Calculated properties

compound; space group; case; functional; remark; lowest-lying phonon scattering resonance frequency, phase-shift derived, sharp or broad [THz]
indium gallium zinc oxide; R3m, rhombohedral; barium replacing indium (BaIn), ordered cell, defect charge -1; r2SCAN + T-matrix; "not checked against measurements; the defect's scattering is probably a little low; a charged defect's resonance can depend on the cell's size; the real, disordered material conducts heat much less well"; 1.4
3C-silicon carbide; F-43m, cubic; barium replacing carbon (BaC), charge state +4; r2SCAN + T-matrix; "not checked against measurements; the defect's scattering is probably a little low; a charged defect's resonance can depend on the cell's size"; 2.2